Cd4 Ge1 Pt4 Si3 [Pm]; OFR2 (remark: doubtful: it includes the strain energy of another functional's geometry); CdPtSi–CdPtGe mixing energy (Pnma endmembers as reference): -0.472 meV/atom